Simulation summary

| formula | case | functional | remark | vertical ionization energy [eV] | adiabatic ionisation potential (AIP) [eV] | adiabatic EA [eV] | VDE of the anion [eV] |
|---|---|---|---|---|---|---|---|
| gaseous Se(OH)(OMe) | name: hydroxo(methoxo)selenium | r2SCAN-D4//ωB97X-D3(BJ) | not checked against measurements | 8.72 | 8.28 | 0.93 | 2.46 |